clean (0001) face of ruthenium versus the (0001) face of β-Si3N4 carrying 6.0 OH and 6.0 NH groups per square nanometer, initial uptake of bis(ethylcyclopentadienyl)ruthenium after the inhibitor 3-hexyne (100 Pa; a full layer wherever it stays), precursor at 10 Pa by transition-state theory on r2SCAN+rVV10 (no better than guessing on published processes) (remark: this method missed its lab check on sticking probabilities; first steps on ideal surfaces, not a film's selectivity; the slab has a lower form; this approach missed its lab check on selectivity; uptake on Ru(0001) is rough) => log10 of the uptake rate on Ru(0001) over that on hydroxylated Si3N4 (150 °C) 6.5, log10 of the uptake rate on Ru(0001) over that on hydroxylated Si3N4 (250 °C) 3.9, log10 of the uptake rate on Ru(0001) over that on hydroxylated Si3N4 (350 °C) 2.2